DFT results

tantalum metal (space group No. 229), Os_Ta at the (112) CTB, with an in-plane translation away from the ideal structure / PBEsol on r²SCAN geometries (remark: not checked against measurements) / segregation energy at the site closest to the fault plane (negative = bound) 0.263 eV / minimum segregation energy among sites near the fault, negative if attractive 0.102 eV
O(2×2)/Ru(0001) surface with hcp-site O at 1/4 ML coverage, surface Ru atom (bonded to 9 Ru, and to O of the adsorbate; 1.1 Å below the adsorbate-free surface's top heavy atom; one of 2 alike) beside adsorbed atomic O, adsorbed at an areal density of 0.99/nm² / RPBE ΔSCF on r²SCAN+rVV10 geometries (remark: a bond of the surface opens) / Ru 3d5/2 binding energy (referenced to the Fermi level, calibrated to one measured line) 280.07 eV / Ru 3d5/2 relative binding energy (substrate line set to zero) 0.07 eV